Calculated properties

[r2SCAN+rVV10 with HSE06 band edges] Os(10-10) contact to 1L-phosphorene (remark: the sheet didn't stay whole; this method failed a lab check: a barrier's change between two contacts, against spectra): electron barrier = 0.803 eV, hole barrier = 0.715 eV
[r2SCAN+rVV10] Mn2Au(001) [I4/mmm] on top of SnSe2(0001) [P-3m1] (remark: this method failed a lab check: work of separation): work of separation = 2.83 J/m²
[r2SCAN meta-GGA] O-terminated diamond(111) covered by Rh: interface energy = -0.16 J/m²
[r2SCAN+rVV10] Ba2PbO4(112) [I4/mmm] on top of InSe(0001) [P-6m2]: work of separation = 0.28 J/m², shortest distance across = 2.94 Å, interface dipole = -0.20 eV